TS2 structure for aqueous-phase Ge–Sn scission of Ge(OH)3-SnH3 (a molecular model of GeSn) by the HF2⁻ anion, 3 further explicit waters, etchant at 1 mol/L, associative path; at this point: Ge-Sn breaks by ωB97M-V/SMD//B3LYP-D4 -> Ge-Sn Wiberg bond order (bond to the leaving group) 0.08, IAO net charge q(Ge) of the central atom 1.81 e, q_IAO(leaving Sn) -0.18 e
first intermediate in the aqueous cleavage of the Ge-Sn bond of Ge(OH)3-SnH3 (a cluster model of GeSn) by F⁻, 3 further explicit waters, etchant at 1 mol/L, associative path; at this point: adduct by ωB97M-V/SMD//B3LYP-D4 -> Ge-Sn Wiberg bond order (bond to the leaving group) 0.87, IAO net charge q(Ge) of the central atom 1.29 e, q_IAO(leaving Sn) 0.52 e, Ge–F Wiberg index for the newly created bond 0.38
the first intermediate in the aqueous cleavage of the Ge-Sn bond of GeF3-SnH3 (a cluster model of GeSn) by HF, 3 further explicit waters, etchant at 1 mol/L, associative path; at this point: adduct by ωB97M-V/SMD//B3LYP-D4 -> Ge-Sn Wiberg bond order (bond to the leaving group) 0.81, IAO net charge q(Ge) of the central atom 1.33 e, q_IAO(leaving Sn) 0.70 e, Ge–O Wiberg index for the newly created bond 0.19